Calculated properties

transition-state theory on optB88-vdW//r2SCAN+rVV10 predicts that the reaction Hf(OtBu)4 → C16H35HfO4* + H* (by C-H scission; Hf(OtBu)4 = tetrakis(tert-butoxo)hafnium) at a full inhibitor layer of bis(dimethylamino)dimethylsilane (bound by SiMe2(NMe2)2 → SiC4H12N* + C2H6N*; 1.3 per nm²), less one molecule per cell, on bare W(110) (1.48 nm² cell, gas at 10 Pa) (remark: not checked against measurements; with estimated vibrations) has a log10 of the reverse rate constant in s⁻¹ (250 °C) of 2.1 and a log10 of the reaction probability per collision (250 °C) of -7.8. transition-state theory on optB88-vdW//r2SCAN+rVV10 gives the reaction MoCl5 → MoCl5* (between the inhibitors) at a full inhibitor layer of benzotriazole (bound by benzotriazole → C6H4N3* + ½ H2; 5.0 per nm²), less one molecule per cell, on clean TiN (100) facet (1.78 nm² slab cell, gas phase at 10 Pa) (remark: not checked against measurements; from a constrained structure, not a true saddle; the top may be a constrained point on the way into the layer; with estimated vibrations) a log10 of the reverse rate constant in s⁻¹ (400 °C) of 2.1. transition-state theory on rev-vdW-DF2//r2SCAN+rVV10 gives the reaction nPrCOOH → C4H7O* + O* + H* (in which further bonds part too; nPrCOOH = butanoic acid) on bare Mo(110) surface (1.12 nm² slab cell, gas phase at 10 Pa) (remark: this method missed its lab check on sticking probabilities; other bonds change too) a log10 of the reverse rate constant in s⁻¹ (250 °C) of -15.1. transition-state theory on optB88-vdW//r2SCAN+rVV10 predicts that the reaction Ru(PhEt)(Et-chd) → Ru(PhEt)* + Et-chd* (Ru(PhEt)(Et-chd) = (1-ethyl-1,4-cyclohexadiene)(ethylbenzene)ruthenium) at a full inhibitor layer of bis(dimethylamino)dimethylsilane (bound by SiMe2(NMe2)2 → SiC6H17N2* + ½ H2; 1.9 per nm²), less one molecule per cell, on bare Ru(0001) surface (1.57 nm² slab cell, gas phase at 10 Pa) (remark: not checked against measurements; its electronic state is in doubt; with estimated vibrations) has a log10 of the reverse rate constant in s⁻¹ (250 °C) of 3.4.